Task: estimate the HSE06 ΔSCF on r2SCAN+rVV10 geometries result for a surface Ga atom (bonded to 4 O; 2.5 Å below the surface's top heavy atom; one of 2 alike) of amorphous InGaZnO₄ surface at a coverage of 6.9 OH per nm² (remark: its lab check passed, but had no case like this; one small patch, and a learned potential made the glass; the surface is metastable, as it has a lower form; its calibration, in a metal, may not carry over).
Answer: gallium 2p3/2 ionisation energy referred to the vacuum level and calibrated against one measured line 1122.38 eV